Q: What does r2SCAN+rVV10 give for the etch step (*Si)(*SiF)2SiF + H2O(g) → (*Si)(*SiF)2Si(OH) + HF(g) (H2O replacing F) on F-covered Si(110) with one adatom bound to each topmost Si (periodic slab with a lateral area of 1.25 nm²)?
A: The Si-O distance at the transition state (a bond that the reaction forms) is 1.82 Å, the F-H distance at the transition state (a bond that the reaction forms) is 1.41 Å, the scissile O–H bond length in the transition structure is 1.05 Å, the scissile Si–F bond length in the transition structure is 2.21 Å and the ν$_{imag}$(TS) (lower bound) is 272 cm⁻¹.